r²SCAN gives PbSnSSe(0 1 0) (Cm) (thickness t = 6.3 Å) an ionization energy of 4.48 eV.

BEEF-vdW gives ErAu₄(1 1 0) (I4/m) (thickness t = 4.7 Å) a total magnetic moment per atom of 0.51 μ_B/atom.

PBEsol predicts that BaY₃Ru(0 0 1) (Pmma) (thickness t = 6.6 Å) has a density of states within about 0.2 eV of the Fermi energy of 1.429 states/eV per atom.

r²SCAN predicts that Mg₂ScSbO₆ (R3) has a length of lattice vector a of 5.205 angstrom and a cell length c of 14.03 angstrom.

PBEsol gives Ag2H2OFI (P21) a calculated widest DOS gap near the Fermi level E_F of 0.900 eV and a calculated gap between the highest occupied and lowest unoccupied levels of 0.900 eV.

HSE06 gives AgAlTeSe (I2₁2₁2₁) a B_0 of 50 GPa.

r²SCAN gives Mg₂LaCd₃ (Amm2) a density of states within about 0.4 eV of the Fermi energy of 0.545 states/eV per atom.

PBEsol predicts that CoPdNi₂ (P3m1) has a length of lattice vector a of 2.569 angstrom, a cell length c of 8.166 angstrom, a calculated density of 10.06 g/cm3, a mean nearest-neighbour (NN) spacing of 2.460 angstrom and a minimum interatomic distance of 2.412 angstrom.

r2SCAN+D3(BJ) gives the (110) surface of ZrRhCuIn (F-43m) (6.8 Å film) a WF of 4.05 eV.

vdW-DF-cx predicts that the (10-10) surface of Hf2RuAl3 (P63/mmc) (13.6 Å film) (remark: doubtful: it includes the strain energy of another functional's geometry) has a surface formation energy of 2.05 J/m2.

SG4 predicts that a neutral Ru-on-Ti antisite defect (RuTi) (next to 1 Al, 8 Ru and 5 Ti) in Ti₅Ru₈Al₃ (P2/m) (32 atoms per supercell) has a density of states within about 0.4 eV of the Fermi energy of 0.539 states/eV per atom.

rVV10 gives Cu₂ZnTiS₄ (Pmn2₁) a calculated band gap E_g of 0.94 eV.

HSE06 predicts that CaY₂InN (P4/mmm) has a c33 of 146.5 GPa, a c44 of 68.00 GPa and a ν_VRH of 0.172.

r²SCAN gives a neutral Se vacancy defect (VSe) (site 2 of 2) in Cr₄SnSe₈ (R3̄m) (26-atom supercell, referenced to the pure elements) (remark: doubtful: it includes the strain energy of another functional's geometry) a formation energy E_f of 1.47 eV.

PBEsol gives a neutral Pt-on-Rh antisite defect (PtRh) in RhPt₂B (Pmmn) (32-atom supercell, referenced to the pure elements) a formation energy E_f of 0.06 eV.

PBEsol+SOC predicts that a Nb-on-Si substitution (NbSi) in sinoite (disilicon dinitride oxide) (1 out of 16) has a cell spin magnetic moment of 0.999 μB and a magnitude of the largest atomic orbital magnetic moment of 0.027 μB.

r2SCAN+rVV10 predicts that B2 NiMn (Pm-3m) has a density of states within about 0.4 eV of the Fermi energy of 0.491 states/eV per atom, a spin polarisation in the vicinity of the Fermi level of -36.90 % and a maximum site-projected spin moment of 3.853 μB.

PBEsol predicts that a B-on-N substitution (BN) (site 6 of 7) in HfZr₅TiN₇ (Cm) (1 out of 21) has a ΔE_sub of 2.56 eV.

HSE06 predicts that a Ta-on-Hf substitution (TaHf) in HfGaF₅ (C2/c) (1 out of 4) (remark: doubtful: differences from other cells or methods may come from unequal k-meshes, smearings or other settings) has a maximum site-projected spin moment of 0.464 μB.

r2SCAN+rVV10 gives CdSnWO₆ (P4₂nm) an orientationally averaged effective hole mass (harmonic average) of 2.004 m_e.

PET-OMat-S (machine-learned potential) predicts that SrCaMoAgO₆ (Cm) (remark: doubtful: the cell and its end members may not have kept one structure) has an energy relative to the composition-weighted average of Ca₂MoAgO₆ and Sr₂MoAgO₆ in their C2/m forms of 5.356 meV/atom.

HSE06 gives alpha-manganese dioxide(1 1 0) (thickness t = 13.7 Å) (remark: not the ground state) an E_vac − E_CBM of 6.87 eV. In the lab, MnO2 (β, P42/mnm) shows an electron affinity of 5.29 eV (pyrolytic, n-type, high vacuum after heat treatment).

HSE03 predicts that a neutral I vacancy defect (VI) (site 3 of 3) in CuI₃ (P1̄) (32 atoms per supercell) has a density of states within about 0.4 eV of the Fermi energy of 0.495 states/eV per atom.

HSE06 predicts that Mo₃PtSeS₃Te₄ (R3m) (remark: doubtful: it includes the strain energy of another functional's geometry) has a formation energy per atom of -0.50 eV atom⁻¹.